The 237Np Mössbauer effect in Np2H2BrCl3 (space group Pm) was studied in r2SCAN+rVV10, where its ⟨δ⟩ relative to NpAl2 equals 29 mm/s.
Within DFT-r2SCAN, NaMoTeO6 (space group P-31c) is found to have an average volume per atom of 13.6 Å³/atom.
Sc2MgMn (space group P4/mmm) was studied in DFT-r2SCAN, where its spontaneous magnetization equals 0.38 T and its spin polarization at EF equals -34 %.
SrCaPd2 (space group P4/mmm) was studied in DFT-r2SCAN, where its N(EF) equals 0.34 per eV per atom.